When Al3CoSn2Zr3 (P-62m) is calculated with r²SCAN, the mean atoms-in-molecules (AIM) basin volume for Zr is 16.2 Å^3, the mean atoms-in-molecules (AIM) basin volume for Co is 24.3 Å^3, the mean atoms-in-molecules (AIM) basin volume for Al is 11.6 Å^3 and the mean atoms-in-molecules (AIM) basin volume for Sn is 31.3 Å^3.
When SiSe2 (P-4m2) is calculated with r²SCAN+rVV10, the m*_DOS (electrons) is 1.4 mₑ, the NC (300 K) is 4.2e+19 per cm³, the energy separation to the next conduction band is 0.04 eV, the hole effective mass is 0.79 mₑ, the effective hole mass for density of states calculations is 4.0 mₑ and the effective valence band density of states (300 K) is 2e+20 per cm³.
When Ba4InNbO8 (Cmmm) is calculated with r²SCAN, the valence-band separation Ev1 − Ev2 is 0.00 eV.
We ran r²SCAN on CuIr8Y3 (R3m) and found that its abs. cross section per particle volume (small sphere in water, 400–700 nm) is 12 μm²/μm³ and its abs. cross section per particle volume (small sphere in water, 700–1350 nm) is 2.9 μm²/μm³.
When Ag3Se4Sn (I-42m) is calculated with r²SCAN+rVV10, the C11 is 60.7 GPa, the C12 is 52.3 GPa, the C13 is 52.3 GPa, the C33 is 62.7 GPa, the C44 is 13.8 GPa and the C66 is 15.1 GPa.
When YSc (Cm) is calculated with r²SCAN, the orbital-resolved DOS at EF for Y 4d (eV⁻¹ per Y atom) is 0.62 and the orbital-resolved DOS at EF for Sc 3d (eV⁻¹ per Sc atom) is 0.78.
We ran r²SCAN on Eu3In2O7 (Cmc21) and found that its zz component of the In electric-field-gradient tensor in its principal axis system is 2.48 ×10²¹ V/m², its ηQ(In) is 0.51, its In quadrupolar coupling magnitude is 46.2 MHz and its position of the highest-frequency peak in the indium NQR spectrum is 7.54 MHz.
When Br6CsIn2La (R3) is calculated with r²SCAN+rVV10, the shortest La–Br distance is 2.93 Å, the shortest In–Br distance is 3.10 Å and the shortest Cs–Br distance is 3.47 Å.
We ran r²SCAN on Ge2LaPd5Sr (P4/mmm) and found that its unscreened free-carrier plasma energy ħω_p is 4.66 eV, its lowest unscreened intraband plasma energy over electric-field directions is 4.37 eV, its lowest-energy plasmon is 11.37 eV, its −Re(ε)/Im(ε) at a wavelength of 633 nm is 0.33, its solar-weighted absorptance of an optically thick sample is 43 % and its luminous transmittance of a 10 nm thick film is 35 %.
When Ni2Rh2IrPt2 (C2/m) is calculated with r²SCAN, the total magnetic moment per atom is 0.59 μB/atom.
We ran HSE06 on F12LiRh3Tl2 (R-3m) and found that its computed minimum direct band gap is 3.46 eV, its bandgap calculated with spin–orbit coupling (SOC) is 3.36 eV and its computed spin-orbit-corrected direct band-gap energy is 3.36 eV.
We ran r²SCAN+rVV10 on Cs2CaBr3Cl (Immm) and found that its m*_DOS (electrons) is 0.39 mₑ, its NC (300 K) is 6.1e+18 per cm³, its energy separation to the next conduction band is 0.18 eV, its hole effective mass is 5.6 mₑ, its effective hole mass for density of states calculations is 7.5 mₑ and its effective valence band density of states (300 K) is 5.1e+20 per cm³.
We ran r²SCAN on Y2MgC (P63/mmc) and found that its average interband contribution to Im(ε) in the 800–2500 nm range is 35.
When CaMg2MnSe4 (I4/mmm) is calculated with r²SCAN, the total magnetic moment per atom is 0.00 μB/atom.
We ran r²SCAN on In(SeO3)(OH) (P-1) and found that its C24 is -6.0 GPa, its C25 is -3.7 GPa, its C26 is 0.9 GPa, its C34 is 6.5 GPa, its C35 is 0.4 GPa and its C36 is -5.8 GPa.
We ran r²SCAN+rVV10 on H4S3Sr (Pmc21) and found that its hole effective mass along a is 2.6 mₑ, its mh* (∥ c) is 11 mₑ and its hole effective mass along [010] is 12 mₑ.